Simulation summary

tetragonal BaCaZn(101) surface (P4/nmm), 11.1 Å film; r2SCAN+SOC (remark: doubtful); near-Fermi-level density of states (DOS, window half-width ≈ 0.2 eV) 1.116 states/eV per atom
cubic Fr2WBr6 (Fm-3m); PBEsol; near-Fermi-level density of states (DOS, window half-width ≈ 0.2 eV) 1.267 states/eV per atom; isotropic shear modulus μ (Hill approximation) 5.94 GPa; Hill-averaged Young's modulus 15.24 GPa; C11 17.46 GPa; C12 8.73 GPa; C44 7.31 GPa
MnNi3Ga, slab cut parallel to the (110) plane, about 8 Å thick (on the ordered crystal's own axes); r2SCAN; near-Fermi-level density of states (DOS, window half-width ≈ 0.2 eV) 0.643 states/eV per atom; spin polarization near the Fermi level -35.72 %; maximum local spin moment 4.004 μ_B
tetragonal FeZn2(001) surface (I4_1/amd), 16.3 Å film; HSE06; near-Fermi-level density of states (DOS, window half-width ≈ 0.2 eV) 0.231 states/eV per atom; spin polarization near the Fermi level -3.50 %; maximum local spin moment 3.033 μ_B
tetragonal Y4RuCu3(110) surface (P4/mmm), 9.6 Å film; r2SCAN+SOC; near-Fermi-level density of states (DOS, window half-width ≈ 0.2 eV) 0.803 states/eV per atom
monoclinic zirconium ditelluride (C2/m); HSE06; near-Fermi-level density of states (DOS, window half-width ≈ 0.2 eV) 0.244 states/eV per atom
hexagonal TaW2MoP4 (P-6m2); PBEsol; near-Fermi-level density of states (DOS, window half-width ≈ 0.2 eV) 0.403 states/eV per atom; isotropic shear modulus μ (Hill approximation) 143.8 GPa; Hill-averaged Young's modulus 359.9 GPa; C11 358.3 GPa; C12 137.6 GPa; C13 181.1 GPa
Sc2SiSe (R-3m), (10-10) surface, 10.9 Å film; HSE12s; near-Fermi-level density of states (DOS, window half-width ≈ 0.2 eV) 0.399 states/eV per atom
rhombohedral Co2Pd3Ni2(11-20) surface (R3m), 3.9 Å film; PBEsol; near-Fermi-level density of states (DOS, window half-width ≈ 0.2 eV) 1.500 states/eV per atom; spin polarization near the Fermi level -73.01 %; maximum local spin moment 2.122 μ_B
orthorhombic TaIr(100) surface (Pmma), 20.6 Å film; r2SCAN; near-Fermi-level density of states (DOS, window half-width ≈ 0.2 eV) 0.641 states/eV per atom
orthorhombic Sr3Ga4 (Immm); GAM; near-Fermi-level density of states (DOS, window half-width ≈ 0.2 eV) 0.744 states/eV per atom
orthorhombic Sc3Ir2Cu(100) surface (Cmmm), 6.8 Å film; r2SCAN; near-Fermi-level density of states (DOS, window half-width ≈ 0.2 eV) 0.638 states/eV per atom
VNi2Ge (P21/m), (010) surface, 3.8 Å film; r2SCAN; near-Fermi-level density of states (DOS, window half-width ≈ 0.2 eV) 1.126 states/eV per atom
hexagonal Hf3ZrIn3(0001) surface (P6_3/m), 7.5 Å film; r2SCAN; near-Fermi-level density of states (DOS, window half-width ≈ 0.2 eV) 1.071 states/eV per atom
triclinic ordered TiTa0.5Nb1.5(010) surface (P-1), 10.7 Å film; r2SCAN+D3(BJ)-ATM; near-Fermi-level density of states (DOS, window half-width ≈ 0.2 eV) 1.335 states/eV per atom
CoPt, slab cut parallel to the (001) plane, about 7 Å thick; HSE06; near-Fermi-level density of states (DOS, window half-width ≈ 0.2 eV) 0.334 states/eV per atom; spin polarization near the Fermi level -24.07 %; maximum local spin moment 2.259 μ_B
tetragonal Mo8Ru(110) surface (I4/mmm), 19.8 Å film; r2SCAN; near-Fermi-level density of states (DOS, window half-width ≈ 0.2 eV) 0.938 states/eV per atom
Ru5AuGa6 (Immm), (001) surface, 6.4 Å film; r2SCAN+rVV10+SOC (remark: doubtful); near-Fermi-level density of states (DOS, window half-width ≈ 0.2 eV) 0.834 states/eV per atom
monoclinic Hf2Mo2C3(001) surface (C2/m), 10.4 Å film; PBEsol; near-Fermi-level density of states (DOS, window half-width ≈ 0.2 eV) 0.601 states/eV per atom
SrMg2PtGa, slab cut parallel to the (100) plane, about 9 Å thick; PBEsol; near-Fermi-level density of states (DOS, window half-width ≈ 0.2 eV) 0.548 states/eV per atom
tetragonal MgNi2Al(110) surface (P4/mmm), 4.1 Å film; mBEEF; near-Fermi-level density of states (DOS, window half-width ≈ 0.2 eV) 0.724 states/eV per atom
tetragonal BaCa2Mg (P4/mmm); r2SCAN+SOC; near-Fermi-level density of states (DOS, window half-width ≈ 0.2 eV) 1.213 states/eV per atom; Fermi velocity averaged over the Fermi surface 2.834 10⁵ m/s
orthorhombic Ag2Te3(001) surface (Immm), 9.9 Å film; HISS (remark: doubtful); near-Fermi-level density of states (DOS, window half-width ≈ 0.2 eV) 0.211 states/eV per atom
orthorhombic SrLaIr2Ge4(010) surface (Amm2), 8.8 Å film; optB88-vdW; near-Fermi-level density of states (DOS, window half-width ≈ 0.2 eV) 0.623 states/eV per atom